1. ordered W0.5Mo0.5Al5 (P312, No. 149), neutral W_{Al} (site 5 of 5), periodic cell with 36 atoms: LDA near-Fermi-level density of states (DOS, window half-width ≈ 0.4 eV) 0.257 states/eV per atom
2. InScYN3 (C2/m, No. 12), (100) slab, 9.8 Å thick film: r²SCAN computed E_gap 1.1 eV
3. PtSnS2Se2 (P2/m, No. 10), sheet, 3L: r2SCAN+D3(BJ) average nearest-neighbor distance 2.466 Å, thickness t measured between outermost atomic centres 14.45 Å, average spacing between adjacent layers 5.786 Å
4. spinel In2ZnO4, neutral V_{In}, periodic cell with 28 atoms: GGA-PBE net spin magnetic moment per cell 3 Bohr magnetons, largest local magnetic moment (spin contribution) 0.370 Bohr magnetons
5. A15 PtMo3, neutral V_{Pt}, periodic cell with 32 atoms: GGA-PBEsol average outward displacement of the defect's nearest neighbors -0.067 Å, maximum host-atom displacement Δr_max 0.067 Å
6. ordered Ge2.5Si0.5C (P3m1, No. 156), neutral V_{Ge} (next to 3 Ge and 1 Si), 32-site supercell, all Δμ = 0 relative to the elemental phases: MACE-MPA-0 (machine-learned potential) ΔEf 0.0 eV
7. VTi2Zr3C6 (C2/m, No. 12), (010) slab, 9.6 Å thick film: GGA-PBE average nearest-neighbor distance 2.083 Å, extent of the slab's atomic coordinates along the surface normal 7.941 Å, shortest interatomic distance 1.973 Å
8. MgZnO2 (R3m), neutral O vacancy (next to 3 Mg and 1 Zn), 28-atom cell: LAK computed maximum gap around the Fermi energy 2.618 eV, computed HOMO-LUMO gap 2.618 eV [measured: Mg0.5Zn0.5O (alloy): band gap = 4.5 eV (film)]
9. PbSi7 (R3m, No. 160): GGA-PBEsol enthalpy of formation 0.2 eV atom⁻¹
10. BeZnO2 (I-42d), (110) surface, 7.5 Å film: PET-MAD-S 1.6 (machine-learned potential) E_surf 1.3 J/m2
11. Hf2Si (I4/mcm), (100) surface, 12.9 Å film: LDA E_surf 2.9 J/m2
12. L-SbOF (Pnma), neutral Sb vacancy, 24-atom cell: HSE06@PBE (remark: doubtful) computed maximum gap around the Fermi energy 1.463 eV